{"compound": "In2Mg3Si3", "space_group": "Immm, orthorhombic", "method": "r²SCAN", "cell volume per atom [Å³ per atom]": 19.8}